Calculated properties

## monoclinic Ca1 La1 O6 Sr1 Ta1 (Cm, No. 8)
HSE results
avg. NN distance at the Ca site (5 neighbors): 2.402 Å